Simulation summary

Crystal & System & Theory & Distance from the Fe atom to its nearest neighbour, O (charge +1) [Å] & Distance from the Fe atom to its nearest neighbour, Be (charge -2) [Å] & Distance from the Fe atom to its nearest neighbour, O (charge -4) [Å] \\
\hline
wurtzite beryllium oxide & Fe interstitial (Fe(i)) & HSE06 & 1.91 & 1.79 & 1.86 \\